Simulation summary

Task: estimate the r²SCAN+rVV10 result for a freestanding GaN thin film with (10-10) orientation and 6 cation layers derived from the wurtzite structure (P63mc) (2×1 slab, coverage of 5 H$_{2}$O per 33 Å² on each face) (remark: not checked against measurements).
Answer: vertical distance from cation layer 1 to cation layer 2, counted from the surface and averaged over the upper and lower faces 2.764 Å, vertical distance from cation layer 2 to cation layer 3, counted from the surface and averaged over the upper and lower faces 2.755 Å and vertical distance from cation layer 3 to cation layer 4, counted from the surface and averaged over the upper and lower faces 2.755 Å

Q: What does hybrid DFT (HSE06) give for the hydrogen–hydrogen complex (H$_\text{i}$–H$_\text{i}$) in hexagonal GeO$_{2}$ (most stable configuration of each charge state) (remark: not checked against measurements)?
A: The lowest principal value of the force dipole tensor at defect charge q = 0 (positive when it dilates the crystal) is 2.9 eV, the middle principal value of the elastic dipole tensor P$_{ij}$ at q = 0 (positive = expands the crystal) is 3.3 eV and the largest principal value of the elastic dipole tensor in charge state 0 (positive for lattice expansion) is 4.2 eV.

Q: What does PBEsol on rescaled r²SCAN geometries give for Cl trapped at a vacancy of Os in OsAl (Pm-3m) (Cl next to 8 Al and 5 Os) (remark: not checked against measurements)?
A: The interstitial Cl–vacancy binding energy without zero-point correction (positive = attractive) is 4.41 eV and the trapping energy of interstitial chlorine at the vacancy (positive if trapping is favourable, including r2SCAN zero-point energy) is 4.45 eV.

Q: What does B3LYP-D4/C-PCM with no outer waters give for aqueous [Ga(C3H5NO2S)(H2O)3]⁺ (octahedral, singlet, ligand bound by 1 amine N, 1 carboxyl O and 1 thiol S; ligand, in any protonation state: L-cysteinate)?
A: The highest harmonic vibrational frequency is 3797 1/cm.

Q: What does RPBE//rev-vdW-DF2 give for a layer of H(ads) on Si-terminated C49-TiSi$_{2}$(021) (axis convention a < c < b) (slab cell with a surface area of 1.36 nm²) (remark: not checked against measurements)?
A: The mean energy of formation per adsorbate from H$_{2}$(g) at 0.7 per nm² is -0.28 eV, the mean energy of formation per adsorbate from H$_{2}$(g) at 2.2 per nm² is -0.26 eV, the mean energy of formation per adsorbate from H$_{2}$(g) at 3.7 per nm² is -0.23 eV, the mean energy of formation per adsorbate from H$_{2}$(g) at 11.1 per nm² is -0.11 eV, the mean energy of formation per adsorbate from H$_{2}$(g) at 13.3 per nm² is -0.10 eV and the mean energy of formation per adsorbate from H$_{2}$(g) at 14.7 per nm² is -0.09 eV.

Q: What does DFT (r2SCAN) give for interstitial B segregated to the (112)[1-10] STGB of C11b-structured MoSi$_{2}$ (solute coverage of one atom per 0.82 nm²) (remark: not checked against measurements)?
A: The interstitial segregation energy from bulk MoSi$_{2}$ at the lowest-energy segregation site (negative if exothermic) is -1.72 eV.

Q: What does CCSD(T)//ωB97X-D3(BJ) give for dissociative electron attachment to gas-phase WF$_{3}$Cl$_{2}$ yielding Cl⁻ and WF$_{3}$Cl (remark: not checked against measurements; a ground state's spin is unsure)?
A: The thermodynamic threshold (T = 0 K) is -0.25 eV.

Q: What does r²SCAN-D4//ωB97X-D3(BJ) give for the reactant complex of the gas-phase ligand exchange Ir(C2H4)2Cp + AlH3 → IrH(C2H4)2 + AlH2Cp (2S+1 = 1) (remark: not checked against measurements)?
A: The relative enthalpy ΔH at 298 K (isolated reactants taken as zero) is -78.1 kJ mol⁻¹.

Task: estimate the DFT (PBEsol) result for Ru3 cluster adsorbed on clean RuO$_{2}$(110) (most stable three-dimensional or standing geometry) (remark: the slab's magnetism may be an artefact; the heaped form may be barely stable, or a saddle).
Answer: min. d(Ru–Ru), intracluster 2.21 Å, minimum distance to surface O atoms 1.91 Å, Q$_{Bader}$ of the cluster 1.32 e, cluster net spin magnetic moment from Hirshfeld analysis 0.5 μB and binding energy of the cluster to the surface, relative to the free cluster in the same frozen geometry (positive if bound) 8.10 eV

Q: What does DFT (r2SCAN) give for a Zn atom (bonded to 4 O; 3.43 Å from the defect) at an O vacancy holding two H (charge +2; as one H on metal and a hydroxyl; the missing O was bonded to 2 In, 1 Ga and 1 Zn; nearest metals Ga at 1.7 Å, In at 2.2 Å, Zn at 2.6 Å, In at 2.7 Å and Ga at 3.7 Å) in amorphous indium gallium zinc oxide with an atomic ratio of In:Ga:Zn = 1:3:2 (remark: not checked against measurements; a learned potential made the glass; without the cell's charged background, about 0.2 eV higher per unit of positive charge; with the core hole its sign may differ)?
A: The initial-state Zn 1s core-level shift (CLS) from the mean Zn binding energy in the defect-free film is 0.18 eV and the initial-state Zn 1s core-level shift (CLS) from the same atom's binding energy in the pristine structure is 0.15 eV.

Task: estimate the RPBE ΔSCF on r²SCAN+rVV10 geometries result for a surface Ta atom (bonded to H and 5 N; 0.5 Å below the adsorbate-free surface's top heavy atom) beside reacted H2S (split into SH (on Ta) and H (on Ta)) on adsorbate-free cubic-phase TaN(100) with structural distortion (areal coverage of 0.65 per square nanometer) (remark: its lab check passed, but had no case like this; the thin slab distorts; the surface is metastable, as it has a lower form; the slab is probably too thin, so it may be 0.4 eV off; other products may be lower).
Answer: Ta 4f7/2 binding energy shift relative to the substrate peak -0.24 eV

Q: What does transition-state theory on r²SCAN+rVV10 give for the reaction Mo(MeCp)(CO)2(NO) → O* + C8H7MoNO2* (Mo(MeCp)(CO)2(NO) = dicarbonyl(methylcyclopentadienyl)(nitrosyl)molybdenum) on pristine W(110) (surface cell area 1.13 nm², p = 10 Pa) (remark: this method missed its lab check on sticking probabilities; an upper limit; no saddle was found; the adsorbed molecule has a nearly broken bond)?
A: The log10 of net reaction events per site per second at 150 °C, disregarding competing reactions is 4.2, the log10 of net reaction events per site per second at 250 °C, disregarding competing reactions is 4.2, the log10 of net reaction events per site per second at 350 °C, disregarding competing reactions is 4.1 and the log10 of net reaction events per site per second at 450 °C, disregarding competing reactions is 4.1.

Task: estimate the r²SCAN+rVV10 result for the reaction AlCl3(g) → AlCl2* + Cl* (dissociative adsorption) at the two atoms of one dimer (bare Si and bare Si) on otherwise saturated H/Si(001)-(2×1) surface (A$_{cell}$ = 2.36 nm²) (remark: not checked against measurements).
Answer: energy of adsorption of the unreacted species (exothermic taken as negative) -2.32 eV and product energy relative to the isolated reactants -2.14 eV

Q: What does r²SCAN+rVV10 give for a freestanding (211)-oriented antipolar Pbca ZrO$_{2}$ thin film with a thickness of 5 cation layers (indexed with a = 10.1 Å, b = 5.3 Å, c = 5.1 Å, slab cell relaxed in plane, per-area values normalized to the as-cut area, no adsorbates) (remark: not checked against measurements)?
A: The avg. cation Bader charge, cation layer no. 1 from surface, avg. of both faces is 2.65 e, the avg. cation Bader charge, cation layer no. 2 from surface, avg. of both faces is 2.68 e and the avg. cation Bader charge, cation layer no. 3 from surface, avg. of both faces is 2.68 e.

Q: What does LAK + Landauer transport give for the asymmetric 29° grain boundary (3 -1 0)/(-1 1 0) in δ-Ni2Si (remark: the same calculation in r2SCAN missed its lab check on pure metals' clean boundaries; may depend on the cell's size; a form of nearly equal energy has another resistance; may not be converged)?
A: The area-specific resistance is 2.35 fΩ m², the mean electron reflection probability for incidence from the (3 -1 0) grain is 59.9 %, the mean electron reflection probability for incidence from the (-1 1 0) grain is 61.5 % and the area-normalised Landauer conductance, G/A is 0.2585 ×10¹⁵ S/m².

Task: estimate the r²SCAN on r²SCAN+rVV10 geometries result for a Si atom (in C3H9Si; bonded to 3 C, and to O of the surface) of the adsorbed product of the step O-H* + SiMe3(NMe2) → O-SiMe3* + HNMe2 on hydroxylated anatase TiO2(001), with 4.7 terminal OH per nm² (coverage 0.78 per nm²) (remark: the real surface's full reconstruction is left out; the product may have lower forms).
Answer: net Bader charge of the silicon atom in the ground state 2.90 e, QTAIM charge of Si in the presence of the core hole, including the hole's charge 2.18 e and increase in the adsorbate's Bader electron population with the core hole (an overestimate of the charge transfer) 0.22

Q: What does LAK on r²SCAN geometries give for an O atom (bonded to 2 In and 1 Ga; 3.08 Å from the defect) at interstitial H (charge +1; as a hydroxyl; nearest metals Zn at 2.4 Å, In at 2.5 Å, In at 2.7 Å, Ga at 3.0 Å and In at 3.0 Å) in amorphous indium gallium zinc oxide with an atomic ratio of In:Ga:Zn = 3:1:2 (remark: such values missed their lab check; a learned potential made the glass)?
A: The C_Q (e²qQ/h) of ¹⁷O is 4.68 MHz.

Q: What does rev-vdW-DF2 give for SiH2 adsorbed on Ir(111), with a quarter layer of O in fcc hollows (2×2) (coverage 0.98 per nm², intact) (remark: not checked against measurements; at best metastable, as a reacted form is lower in r2SCAN+rVV10; a bond of the surface opens)?
A: The energy of adsorption, negative when adsorption is favorable is -4.27 eV.

Q: What does ωB97X-D3(BJ) give for gaseous Ga(NEtMe)2⁺ (singlet, cation of: bis(ethylmethylamido)gallium)?
A: The zero-point energy is 6.057 eV.

Q: What does rev-vdW-DF2 give for a 5-atom Ni cluster on bare α-Al2O3(0001) (unreacted with the surface) (remark: the same calculation in r2SCAN+rVV10 missed its lab check; the flat form isn't level)?
A: The energy of the heaped or upright form less the flat-lying form is 0.46 eV.

Task: estimate the optB88-vdW//rev-vdW-DF2 result for SiH$_{2}$Cl* → SiHCl* + H* on Co/Si-terminated CoSi$_{2}$(110) (remark: the same calculation in rev-vdW-DF2 missed its lab check).
Answer: forward barrier E$_{a}$,fwd, referenced to the adsorbed reactant 0.11 eV

Task: estimate the LC-ωPBE-D3(BJ)/SMD//B3LYP-D4 result for the aqueous cleavage of the Sn-O bond of Sn(OH)3-OZn(OH)(H2O)2 (a cluster model of an oxide of In, Ga, Zn or Sn, such as IGZO or ITO) by HF2⁻ (3 additional explicit water molecules, 1 M etchant, pathway in which the metal first binds the incoming group) (remark: this method missed its lab check; the change with temperature is unreliable; the metal has fewer neighbors than in many solids, so may react far more easily than its film; the metal may hold too few waters; ωB97M-V's barriers on metals are below measured ones; forms with a further bridge, which can be much lower, were left out).
Answer: common logarithm of the transition-state theory (TST) rate per bond per second in 1 molar etchant at 80 °C 3.1

Q: What does DD-PBE0 give for N on O's site in amorphous In-Ga-Zn oxide (In:Ga:Zn = 2:1:3) (at an O site originally bonded to Zn at 1.98 Å, Zn at 2.02 Å, In at 2.07 Å, In at 2.23 Å) (remark: a learned potential made the glass; not checked against measurements, and a related check on crystals missed; a single hole may be bound too weakly; one site in one model)?
A: The effective U parameter (correlation energy) is -0.04 eV.

Q: What does CCSD(T)//ωB97X-D3(BJ) give for the gas-phase bond fission of CCl$_{2}$I yielding CClI + Cl (remark: not checked against measurements)?
A: The BDE at 0 K is 2.90 eV.